Computed values

We ran r²SCAN on tetragonal CsCu2P (No. 141) and found that its enthalpy of formation is -0.2 eV atom⁻¹.